Simulation summary

At the r2SCAN level, the 13 O atoms (those within 4 Å of the defect) at interstitial H (charge -1; as H on metal; nearest metals Zn at 1.7 Å, Zn at 1.8 Å, Ga at 3.0 Å, Ga at 3.0 Å and Zn at 3.2 Å) in amorphous InGaZnO4 (remark: not checked against measurements; a learned potential made the glass; usually not the lowest form at this charge; without the cell's charged background, about 0.2 eV higher per unit of positive charge) shows a mean O 1s binding energy shift in the initial-state approximation, relative to the same atoms without the defect of -0.15 eV.

According to r2SCAN, the 13 O atoms (those within 4 Å of the defect) at an O vacancy holding one H (charge +1; as H on metal; the missing O was bonded to 1 In and 3 Zn; nearest metals Zn at 2.0 Å, Zn at 2.0 Å, In at 2.4 Å, Zn at 2.4 Å and Zn at 3.2 Å) in amorphous In-Zn-O with In:Zn = 1:3 (remark: not checked against measurements; a learned potential made the glass; without the cell's charged background, about 0.2 eV higher per unit of positive charge) has a mean O 1s binding energy shift in the initial-state approximation, relative to the same atoms without the defect of 0.10 eV.

At the r2SCAN level, the 12 O atoms (those within 4 Å of the defect) at an O vacancy (charge +2; the missing O was bonded to 1 In, 1 Ga and 1 Zn; nearest metals Zn at 2.1 Å, Ga at 2.4 Å, In at 2.5 Å, In at 3.0 Å and Zn at 3.0 Å) in a-InGaZnO (In:Ga:Zn = 4:2:3) (remark: not checked against measurements; a learned potential made the glass; without the cell's charged background, about 0.2 eV higher per unit of positive charge) shows a mean O 1s binding energy shift in the initial-state approximation, relative to the same atoms without the defect of 0.09 eV.

According to r2SCAN, the 11 non-hydroxyl O atoms (those within 4 Å of the defect) at interstitial H (charge -1; as a hydroxyl; nearest metals Zn at 2.5 Å, Zn at 2.5 Å, Zn at 2.7 Å, In at 2.9 Å and Zn at 3.1 Å) in amorphous In-Zn-O with In:Zn = 1:2 (remark: not checked against measurements; a learned potential made the glass; it may ionize in a larger cell; metals trap two of the electrons, and in HSE06 such forms are almost never as stable as charge +1; includes a lasting rearrangement of the glass; without the cell's charged background, about 0.2 eV higher per unit of positive charge) has a mean O 1s binding energy shift in the initial-state approximation, relative to the same atoms without the defect of -0.14 eV.